Ba2Ga3Si3In2 (#5) was studied in DFT-PBEsol, where its density equals 5.706 g/cm³, its mean distance to the nearest neighbour equals 2.785 Å, its lattice constant a equals 6.709 Å, its lattice constant b equals 10.32 Å, its lattice constant c equals 6.703 Å and its β of the conventional cell equals 90.11 °.

PtCaTe (#109) was studied in DFT-HSE06, where its formation energy equals -1.14 eV per atom.

ScAlGe2O7 (#5) was studied in r2SCAN+rVV10, where its calculated band gap equals 4.71 eV.

WSnSSe3 (#156) was studied in rev-vdW-DF2, where its volume equals 22.7 Å³ per atom.

Within DFT-r2SCAN, HfPbSc2O6 (#146) is found to have a hole mass (harmonic mean over directions) of 6.681 m_e.

Within AM05, Pd5InP (P4/mmm) (on the lattice of Ni5InP) is found to have a density of states within about 0.2 eV of the Fermi level of 0.102 states/eV per atom.

Zn2C3 (#12) was studied in DFT-r2SCAN, where its hole mass (harmonic mean over directions) equals 0.508 m_e.

CuCdY (#107) (same cell size and shape as YAgCu) was studied in DFT-HSE06, where its calculated band gap equals 0.00 eV.

SnMg2GeAs4 (#82) was studied in GLLB-SC, where its electron effective mass equals 0.10 electron masses.

Within HSE06+D3(BJ), HfPt2Se6 (R-3) is found to have a calculated band gap of 1.02 eV.

Within DFT-r2SCAN, GaGe3C3N (#6) (remark: without LO-TO splitting) is found to have a highest zone-center phonon of 784 cm⁻¹.

Within DFT-HSE06, GaTiZr4 (#123) (remark: without LO-TO splitting) is found to have a highest zone-center phonon of 219 cm⁻¹.